Simulation summary

Calculations on CsInS2 (space group C2/c) with evGW@r2SCAN yield a computed minimum vertical band gap of 4.740 eV. Calculations on MgAl2Te4 (space group I422) with hybrid DFT (HSE06) yield a computed minimum vertical band gap of 0.432 eV. Calculations on Pb2HgS2Se (space group P-3m1) with hybrid DFT (HSE06) yield a computed minimum vertical band gap of 1.125 eV and a hole effective mass mh* harmonically averaged over directions of 0.540 m₀. With hybrid DFT (HSE06), we obtain for ordered Cd0.5Mg0.5S0.5Te0.5 (space group Pmm2) a computed minimum vertical band gap of 1.926 eV. Calculations on TiAuGa (space group F-43m) (lattice fixed to that of HfAuGa) with hybrid DFT (HSE06) yield a computed minimum vertical band gap of 1.240 eV. Calculations on ordered Mg0.5Zn0.5S0.25Te0.75 (space group Pmm2) with HSEsol yield a computed minimum vertical band gap of 2.004 eV. Calculations on alpha-AgGaO2 (-2% equibiaxial strain in (0001)) with DD-r2SCANH yield a computed minimum vertical band gap of 3.611 eV. In the lab, unstrained AgGaO2 (β, Pna21) shows a band gap of 2.1 eV. With hybrid DFT (HSE06), we obtain for Cu2CdSnSe3S (space group Cm) a computed minimum vertical band gap of 0.819 eV.